Simulation summary

1. Y3MnAlPS6 in P1, near configuration: DFT-PBEsol (remark: not the ground state; doubtful) pair binding energy (negative = bound) 0.536 eV
2. Sc4ZnPt7 in C2, distant dopant pair: PET-MAD-S 1.6 (machine-learned potential) pair binding energy (negative = bound) -0.163 eV
3. Cd5HgSbSe5 in R3, distant dopant pair: DFT-r2SCAN pair binding energy (negative = bound) -0.035 eV
4. Fe8Co2Ni5Pt in C2/m, distant dopant pair: EAM (force field) (remark: doubtful: it relaxed to a cell whose proportions differ from the given one's by over 8%) pair binding energy (negative = bound) -0.010 eV
5. LaW8C9 in Cc, pair in the middle configuration: BEEF-vdW (remark: doubtful: it includes the strain energy of another functional's geometry) pair binding energy (negative = bound) -0.913 eV
6. Y8SbB18 in C2/c, distant dopant pair: DFT-PBEsol (remark: doubtful) pair binding energy (negative = bound) 0.309 eV
7. Pt9Ge5As in P21/m, middle pair: DFT-HSE06 (remark: doubtful: it includes the strain energy of another functional's geometry) pair binding energy (negative = bound) 0.005 eV
8. ZrRu17 in C2/m, near configuration: TM (remark: doubtful: it includes the strain energy of another functional's geometry) pair binding energy (negative = bound) 0.219 eV
9. Sc6FeRu8Sn3 in P-31m, distant dopant pair: DFT-PBEsol (remark: doubtful) pair binding energy (negative = bound) 0.066 eV
10. Y2Sc2CdIn11 in Cm, far pair: MACE-MPA-0 (machine-learned potential) pair binding energy (negative = bound) -0.033 eV
11. In3Ga6As8Te in R3m, far pair: DFT (LDA) (remark: doubtful: it includes the strain energy of another functional's geometry) pair binding energy (negative = bound) 0.175 eV
12. MgCd5Zn6S9Se3 in Cm, distant dopant pair: r²SCANh (remark: doubtful: it includes the strain energy of another functional's geometry) pair binding energy (negative = bound) 0.161 eV
13. Ba4BO7 in P1, distant dopant pair: DFT-PBEsol (remark: doubtful: the cell, or its vacuum, may be too small for this result) pair binding energy (negative = bound) -0.629 eV
14. TaIr8Al27 in R3m, distant dopant pair: HSEsol (remark: doubtful: it includes the strain energy of another functional's geometry) pair binding energy (negative = bound) 0.634 eV
15. Ir4NbSn7 in Immm, near configuration: DFT-HSE06 (remark: doubtful: it includes the strain energy of another functional's geometry) pair binding energy (negative = bound) 0.195 eV
16. MnMo5Ru2C4N4 in Cm, middle pair: DFT-r2SCAN (remark: doubtful: the cells may differ in a second way, such as a distortion that only some of them made, so their differences needn't come from the stated change) pair binding energy (negative = bound) -0.656 eV
17. CuAu11Si2 in Cm, distant dopant pair: DFT-HSE06 (remark: doubtful: it includes the strain energy of another functional's geometry) pair binding energy (negative = bound) 0.101 eV
18. Ca5LaAg4Ga2 in I4mm, far pair: DFT-PBEsol (remark: doubtful) pair binding energy (negative = bound) -0.267 eV
19. Ni7RhAl8 in Cmmm, pair in the middle configuration: PET-OMAD-S (machine-learned potential) pair binding energy (negative = bound) -0.001 eV
20. Ta3Mo3S5NSe6, two-dimensional (2D) nanosheet, pair in the middle configuration: DFT-PBEsol (remark: doubtful: the reference from which the result counts may be unsound) pair binding energy (negative = bound) -0.371 eV
21. Be6Cd2Zn4Te11Br in Cm, near configuration: DFT-HSE06 (remark: doubtful: it includes the strain energy of another functional's geometry) pair binding energy (negative = bound) -0.911 eV
22. Hf11WO3 in P1, distant dopant pair: DFT-HSE06 (remark: doubtful: it includes the strain energy of another functional's geometry) pair binding energy (negative = bound) -0.035 eV
23. Mg4NiB15 in Cm, pair in the middle configuration: DFT-HSE06 (remark: doubtful: it includes the strain energy of another functional's geometry) pair binding energy (negative = bound) -0.252 eV
24. La6Ag6BiSb5 in Cmc21, far pair: DFT-HSE06 (remark: doubtful: it includes the strain energy of another functional's geometry) pair binding energy (negative = bound) -0.011 eV